DFT results

We ran r2SCAN+rVV10 on HgGeTeO6 (P312) and found that its magnetic moment is 0.00 Bohr magnetons per atom.
When Sr2MgGeO5 (Ima2) is calculated with r²SCAN, the shear elastic modulus is 55 GPa and the Young's modulus (Y) is 139 GPa.
We ran r2SCAN+rVV10 on GeSi8C9 (P63cm) and found that its magnetic moment is 0.00 Bohr magnetons per atom.
We ran RPBE on the (111) facet of cubic Laves phase NbCo2 and found that its Ead of H using RPBE is -0.76 eV, its Ead of N using RPBE is -1.60 eV and its ΔE_H* − ΔE_N* (RPBE) is 0.84 eV.
When V_As^{0} in RhAsSe (R3) (As-rich) is calculated with r2SCAN+rVV10, the E_form is 2.43 eV.
We ran HSEsol on Mg16Cd7SnSe8S16 (Pm) (anion: S) and found that its hydrolysis reaction energy ΔE for H2S generation is -0.24 eV per H₂O.
We ran r2SCANh on BaZn7Sc16O32 (P-43m) and found that its volume per atom is 12.2 Å^3/atom.
When Y6Co2Zn (Immm) is calculated with r²SCAN, the formation energy from the elements is -0.12 eV per atom.